Crystal	Symmetry	Case	Method	Remark	Result
B-Ta2O5	C2/c	interstitial C, with the pure elements as reservoirs	rev-vdW-DF2 with HSE06 band edges	a lower state may be missing; not checked against measurements	defect formation energy at mid-gap 0.53 eV; lowest-formation-energy charge state at midgap 4 e
anatase (TiO2)	-	nickel in an interstitial position, using elemental reference phases for the atomic chemical potentials	rev-vdW-DF2 with HSE06 band edges	a lower state may be missing; not checked against measurements	defect formation energy at mid-gap -0.79 eV; lowest-formation-energy charge state at midgap 2 e
zircon-type ZrSiO4	-	iridium dopant on a zirconium site, using elemental reference phases for the atomic chemical potentials	rev-vdW-DF2 with HSE06 band edges	not checked against measurements	defect formation energy at mid-gap 11.77 eV; lowest-formation-energy charge state at midgap -1 e
4H-SiC	P63mc	interstitial H, with the pure elements as reservoirs	r2SCAN with HSE06 band edges	a lower state may be missing; not checked against measurements	defect formation energy at mid-gap 2.20 eV; lowest-formation-energy charge state at midgap 1 e
AlSb	F-43m	phosphorus dopant on an aluminum site, using elemental reference phases for the atomic chemical potentials	rev-vdW-DF2 with HSE06 band edges	not checked against measurements	defect formation energy at mid-gap 1.92 eV; lowest-formation-energy charge state at midgap 0.00 e
ZnTe	F-43m	nitrogen in an interstitial position, using elemental reference phases for the atomic chemical potentials	r2SCAN+rVV10 with HSE06 band edges	a lower state may be missing; not checked against measurements	defect formation energy at mid-gap 3.26 eV; lowest-formation-energy charge state at midgap -1 e
cubic BAs	F-43m	germanium dopant on a boron site, using elemental reference phases for the atomic chemical potentials	r2SCAN with HSE06 band edges	not checked against measurements	defect formation energy at mid-gap 2.13 eV; lowest-formation-energy charge state at midgap 1 e
gamma-InSe	R3m	interstitial Al, with the pure elements as reservoirs	rev-vdW-DF2 with HSE06 band edges	a lower state may be missing; the guest may have taken a host atom's site; not checked against measurements	defect formation energy at mid-gap 0.32 eV; lowest-formation-energy charge state at midgap 1 e
zinc-blende InAs	-	gold in an interstitial position, using elemental reference phases for the atomic chemical potentials	r2SCAN+rVV10 with HSE06 band edges	a lower state may be missing; not checked against measurements	defect formation energy at mid-gap 1.28 eV; lowest-formation-energy charge state at midgap 1 e
cristobalite-like GeSe2	I-42d	yttrium dopant on a germanium site, using elemental reference phases for the atomic chemical potentials	DFT-HSE06	a hybrid suits this metal reservoir poorly; not checked against measurements	defect formation energy at mid-gap -2.69 eV; lowest-formation-energy charge state at midgap -1 e; ΔEf(q = +1) with the Fermi energy at the VBM -2.85 eV; ΔEf(q = -1) with the Fermi energy at the VBM -1.46 eV
rhombohedral YOF	R-3m	interstitial N, with the pure elements as reservoirs	rev-vdW-DF2 with HSE06 band edges	a lower state may be missing; not checked against measurements	defect formation energy at mid-gap 3.95 eV; lowest-formation-energy charge state at midgap -1 e
sinoite (Si2ON2)	-	selenium dopant on an oxygen site, using elemental reference phases for the atomic chemical potentials	rev-vdW-DF2 with HSE06 band edges	not converged with the cell's size; not checked against measurements	defect formation energy at mid-gap 4.87 eV; lowest-formation-energy charge state at midgap 0.00 e
Al7ScN8	Cm	zirconium dopant on a scandium site, ordered compound, μi set to the pure elements	DFT-HSE06	a hybrid suits this metal reservoir poorly; not checked against measurements	defect formation energy at mid-gap 0.56 eV; lowest-formation-energy charge state at midgap 1 e; ΔEf(q = +1) with the Fermi energy at the VBM -2.12 eV; ΔEf(q = 0) with the Fermi energy at the VBM 2.68 eV
GeSi3	P-4m2	gadolinium dopant on a germanium site, ordered compound, μi set to the pure elements	rev-vdW-DF2 with HSE06 band edges	not converged with the cell's size; the guest's 4f shell is frozen; not checked against measurements	defect formation energy at mid-gap 2.16 eV; lowest-formation-energy charge state at midgap -1 e
cubic SrTiO3	Pm-3m	Ni on Ti's site, with the pure elements as reservoirs	r2SCAN with HSE06 band edges	not checked against measurements	defect formation energy at mid-gap 7.58 eV; lowest-formation-energy charge state at midgap -2 e
wurtzite InN	P63mc	copper dopant on an indium site, using elemental reference phases for the atomic chemical potentials	DFT-HSE06	an unsure finite-size correction; not checked against measurements	defect formation energy at mid-gap 3.06 eV; lowest-formation-energy charge state at midgap 2 e; ΔEf(q = +2) with the Fermi energy at the VBM 2.38 eV; ΔEf(q = 0) with the Fermi energy at the VBM 3.67 eV